formula; space group; system; theory; remark; result
GaNiAgSc; P6_3mc; -; HSEsol; -; density of electronic states g(E) within roughly 0.2 eV on either side of the Fermi level 0.367 states/eV per atom
Ni2BaSb2; I4/mmm; -; r2SCAN+SOC; -; density of electronic states g(E) within roughly 0.2 eV on either side of the Fermi level 0.542 states/eV per atom
NpH2; Fm-3m; +0.8% biaxial strain in the (001) plane; HSE06 hybrid DFT; not the ground state; "density of electronic states g(E) within roughly 0.2 eV on either side of the Fermi level 0.381 states/eV per atom; near-EF spin polarization 49.69 %; largest on-site spin moment 2.905 Bohr magnetons"
Ni4Pd3; I4/mmm; -; HSE06 hybrid DFT; -; "density of electronic states g(E) within roughly 0.2 eV on either side of the Fermi level 0.386 states/eV per atom; near-EF spin polarization -43.10 %; largest on-site spin moment 1.051 Bohr magnetons"